Computed values

- (11$\bar{2}$0) ordered ScSe$_{0.5}$S$_{0.5}$ surface (No. 160), 7.3 Å film: r2SCAN+rVV10 electronic density of states near the Fermi level (within about 0.2 eV) 0.650 states/eV per atom
- GaRhTa$_4$ (No. 97): PBEsol+DMFT max. long-lived d moment (PM state) 0.000 Bohr magnetons, maximum instantaneous local moment of a d shell 1.266 Bohr magnetons, m*/m$_{band}$ 1.009
- (0001) CuPd$_3$ surface (No. 194), 6.7 Å film: PET-MAD-S 1.6 (machine-learned potential) surface energy per unit area 1.56 J m-2
- Co$_3$Si$_2$ (No. 164), point defect Al$_{\mathrm{Si}}$, 1 in 12: HSE ΔE$_{sub}$ 0.97 eV
- InTlNa$_2$S$_4$ (No. 10), point defect As$_{\mathrm{S}}$ (next to 2 In, 3 Na and 1 Tl), 1 in 16: PET-MAD-S 1.6 (machine-learned potential) ΔE$_{sub}$ 2.39 eV
- CaF2-type NiSi$_2$, point defect Re$_{\mathrm{Ni}}$, 1 in 8: r²SCAN lattice parameter along the a axis 5.429 angstrom, ⟨d⟩ from the doped site to its 8 NNs 2.402 angstrom, change in average atomic volume 2.254 %
- (010) ordered Cd$_{0.5}$Zn$_{0.5}$O surface (No. 36), 19.0 Å film: GGA-PBEsol electronic density of states near the Fermi level (within about 0.2 eV) 0.037 states/eV per atom
- (11$\bar{2}$0) ordered Mg$_{0.5}$Cd$_{0.25}$Zn$_{0.25}$O surface (No. 156), 8.3 Å film: HSE average distance from each atom to its closest neighbor 1.953 angstrom, film thickness t from the outermost nuclear positions 7.239 angstrom, minimum atomic pair distance r$_{min}$ 1.860 angstrom
- SnAu$_2$Sr$_3$ (No. 123): r²SCAN E$_{form}$ -0.75 eV/atom
- 1T'-TaTe$_2$: r2SCAN+D3(BJ) B$_0$ 41 GPa
- (10$\bar{1}$0) Al$_3$RhIr$_2$Hf$_3$ surface (No. 189), 18.6 Å film: r²SCAN average distance from each atom to its closest neighbor 2.621 angstrom, film thickness t from the outermost nuclear positions 16.96 angstrom, minimum atomic pair distance r$_{min}$ 2.514 angstrom
- AlZr$_3$S (No. 63), point defect Al$_{\mathrm{Zr}}^{0}$ (15-fold site), 30-atom cell, from the pure elements: GGA-PBEsol formation energy E$_f$ 1.78 eV
- Ga$_2$V$_5$Si (No. 140): GGA-PBEsol B$_0$ 184 GPa
- Cs2CaI4 (I4/mmm), Cl substituting for I (2-fold site), 1 in 20: GGA-PBEsol calculated maximum bandgap in the neighbourhood of the Fermi energy 3.696 eV, calculated energy of the lowest unoccupied state relative to the highest occupied state 3.696 eV
- InGa3Se4, sheet: SCAN+rVV10 (remark: doubtful) valence band maximum below the vacuum level 6.12 eV
- Al$_2$InZn$_2$, slab cut parallel to the (100) plane, about 10 Å thick (on the ordered crystal's own axes), with Mg for the outermost In: HSE (remark: doubtful) electronic density of states near the Fermi level (within about 0.2 eV) 0.382 states/eV per atom